Within r2SCAN, orthorhombic Nb<sub>4</sub>VRu (space group Cmmm) is found to have a density of 8.847 g/cm³, a mean distance to the nearest neighbour of 2.690 Å, a lattice constant a of 4.565 Å, a lattice constant b of 13.49 Å, a lattice constant c of 3.192 Å and a mean distance from Nb to its 8 nearest neighbours of 2.789 Å. Within HSE06, orthorhombic MnNi<sub>5</sub>(100) (space group Cmmm) (7.0 Å thick film) is found to have a net moment of 1.39 μB/atom. Within r2SCAN, hexagonal Cs<sub>3</sub>AuO(10-10) (space group P6<sub>3</sub>/mmc) (6.7 Å thick film) is found to have a surface energy of 0.10 J/m2. monoclinic Ag<sub>2</sub>CdSiS<sub>3</sub>Se(010) (space group Cm) (15.7 Å thick film) was studied in PBEsol, where its ionization energy equals 5.93 eV. The (110) surface of FeRhPd (space group P4/nmm) (7.6 Å film) was studied in HSE06, where its calculated band gap equals 0.00 eV. Within PBEsol, tetragonal CaYS<sub>2</sub>(110) (space group P4/mmm) (11.0 Å thick film) is found to have a surface energy of 0.61 J/m2. trigonal AsTe<sub>2</sub>(11-20) (space group P-3m1) (14.5 Å thick film) was studied in HSE06, where its density of states within about 0.2 eV of the Fermi level equals 0.439 states/eV per atom. NaIO3 (space group Pnma) was studied in HSEsol, where its calculated smallest direct gap equals 5.450 eV. Within r2SCAN, hexagonal Nb<sub>4</sub>B<sub>2</sub>SnGe(11-20) (space group P-6m2) (4.9 Å thick film) is found to have a work function of 3.91 eV. A neutral Al-on-Zn antisite defect (AlZn) (site 1 of 3) in tetragonal Sr<sub>2</sub>Zn<sub>4</sub>AlGe<sub>3</sub> (space group P-4m2) (30-atom host supercell) was studied in r2SCAN, where its mean outward shift of the defect site's first shell of neighbours equals -0.010 Å and its largest shift of a host atom equals 0.045 Å. Within rev-vdW-DF2, a neutral Rh-on-Ir antisite in Mg3Ir2RhSn3 (space group P-62m) (27-atom cell) is found to have a density of states within about 0.4 eV of the Fermi level of 0.452 states/eV per atom. Within r2SCAN+D3(BJ), a Se dopant on a S site (SeS) (site 4 of 4) in trigonal TaSn<sub>3</sub>S<sub>8</sub> (space group P-3m1) (site fraction 1/24) is found to have a density of states within about 0.4 eV of the Fermi level of 0.176 states/eV per atom.